PET-OMAD-S (machine-learned potential) predicts that In2Ga2As3Sb (Amm2) has a volume of 26.9 A^3/atom.
DFT (LDA) gives zinc silicon nitride (ZnSiN₂) (R3m, rhombohedral) a heat of formation of -0.99 eV per atom.
DFT (PBE) predicts that tetragonal ZrOS (P4/nmm) (+0.75% biaxial strain in the (001) plane) has a perpendicular strain ε⊥ along the (001) normal of -0.584 %.
MACE-MPA-0 (machine-learned potential) gives Co3Pt2Cu3 (P4mm) a volume of 12.7 A^3/atom.